Computed values

CoPdNi6 [P-6m2]
functional: PET-OMat-S (machine-learned potential)
lowest zone-centre optic mode frequency (negative when imaginary): 118.3 1/cm

Ca2Si3O8 [C2/m]
functional: SevenNet-l3i5 (machine-learned potential)
lowest zone-centre optic mode frequency (negative when imaginary): 96.27 1/cm

PtW8 [I4/mmm]
functional: SevenNet-l3i5 (machine-learned potential)
lowest zone-centre optic mode frequency (negative when imaginary): 72.55 1/cm

AgScSe2 [P42/m]
functional: SevenNet-0 (machine-learned potential)
lowest zone-centre optic mode frequency (negative when imaginary): 24.65 1/cm

Ni4PtFeMn4 [P4mm]
functional: DFT-PBEsol
lowest zone-centre optic mode frequency (negative when imaginary): 74.07 1/cm

PtIr9 [P-6m2]
functional: MACE-MPA-0 (machine-learned potential)
lowest zone-centre optic mode frequency (negative when imaginary): 27.54 1/cm

Cu3IrSc4 [P4/mmm]
functional: MACE-MPA-0 (machine-learned potential)
lowest zone-centre optic mode frequency (negative when imaginary): 62.75 1/cm

MnIrCoPb [F-43m]
functional: DFT-PBEsol
lowest zone-centre optic mode frequency (negative when imaginary): 146.0 1/cm

Sn2InCu4Sb [I4/mmm]
functional: DFT-PBEsol
lowest zone-centre optic mode frequency (negative when imaginary): -40.87 1/cm

Pt2Mg [Pnma]
functional: EAM (force field)
lowest zone-centre optic mode frequency (negative when imaginary): 24.08 1/cm

AgRuW2 [P4/mmm]
functional: PET-OMat-S (machine-learned potential)
lowest zone-centre optic mode frequency (negative when imaginary): 81.87 1/cm

Ag3POSe3 [Cm]
functional: SevenNet-0 (machine-learned potential)
lowest zone-centre optic mode frequency (negative when imaginary): 12.19 1/cm

Rb3Cl2Br [P-3m1]
functional: PET-OMAD-S+D3(BJ) (machine-learned potential)
lowest zone-centre optic mode frequency (negative when imaginary): 56.26 1/cm

ordered Hf0.2Zr0.8Zn [P4/mmm]
functional: DFT-HSE06
lowest zone-centre optic mode frequency (negative when imaginary): 60.53 1/cm

TiZrHfO6 [P3m1]
functional: MACE-MPA-0 (machine-learned potential)
lowest zone-centre optic mode frequency (negative when imaginary): -90.14 1/cm

NaBaHgSb [F-43m]
functional: DFT-PBEsol
lowest zone-centre optic mode frequency (negative when imaginary): 50.93 1/cm
birefringence Δn (ne − no): 0.000